Calculated properties

LDA predicts that ordered Mg0.5Zn0.5GeO3 (space group R3) (+2.4% [11-20] uniaxial strain, lateral dimensions fixed) has an effective mass of electrons of 0.26 m0.
AM05 gives Li2TiMoO6 (space group R3) (remark: doubtful) an effective mass of electrons of 2.57 m0.
LDA predicts that Zn3S2Se (space group P3m1) (-2.4% biaxial strain in the (11-20) plane) has an effective mass of electrons of 0.13 m0.
PBE predicts that RbAlO2 (space group Fd-3m) has an effective mass of electrons of 0.39 m0.